ZnIn2SiN4 (I-42m) | HSE06, with r2SCAN's spin-orbit correction | calculated band gap in the photodiode: 2.11 eV
YZnPO (R-3m) | HSE06, with r2SCAN's spin-orbit correction | calculated band gap in the photodiode: 2.04 eV
Hg3WO6 (P-1) | HSE06, with r2SCAN's spin-orbit correction | calculated band gap in the photodiode: 2.30 eV
CaSnN2 (Pna21) | HSE06, with r2SCAN's spin-orbit correction | calculated band gap in the photodiode: 2.48 eV
Hg2TeO5 (Pna21), wavelength: 248, thickness: 2000, diameter: 50, bias: 3, gap: HSE06, bands: semilocal, electron mobility: 100, permittivity: 15 | HSE06, with r2SCAN's spin-orbit correction (remark: with an input set by hand) | calculated band gap in the photodiode: 1.85 eV
HgAsP (R3m) | HSE06, with r2SCAN's spin-orbit correction | calculated band gap in the photodiode: 0.83 eV
Ca3AlSb3 (Pnma) | HSE06, with r2SCAN's spin-orbit correction | calculated band gap in the photodiode: 0.63 eV
CaAl2O4 (Fd-3m) | HSE06, without spin-orbit coupling | calculated band gap in the photodiode: 5.95 eV
InAl2P3 (Cmc21), wavelength: 213, thickness: 1200, diameter: 40, bias: 3, gap: HSE06, bands: semilocal | HSE06, with r2SCAN's spin-orbit correction | calculated band gap in the photodiode: 2.52 eV
TlBiP2Se6 (P21/c), wavelength: 355, thickness: 2000, diameter: 50, bias: 3, gap: HSE06, bands: semilocal | HSE06, with r2SCAN's spin-orbit correction | calculated band gap in the photodiode: 1.44 eV
Sr3Ga2As4 (C2/c) | HSE06, with r2SCAN's spin-orbit correction | calculated band gap in the photodiode: 1.33 eV
Te2Se (P63mc) | HSE06, with r2SCAN's spin-orbit correction | calculated band gap in the photodiode: 0.49 eV